First-principles data

A Cl atom (bonded to 3 Ir of the surface) of the adsorbed product of the step MoCl4* → MoCl3* + Cl* (earlier: MoCl5 dissociates at its bond to Cl) on bare Ir(111) slab (coverage 0.98 per nm²) was studied in r2SCAN+rVV10 (remark: the product may have lower forms), where its distance from Cl to the nearest surface Ir atom equals 2.48 Å, its longest Cl–Ir bond length to the surface equals 2.53 Å and its perpendicular height above the outermost heavy atom of the adsorbate-free substrate equals 1.9 Å.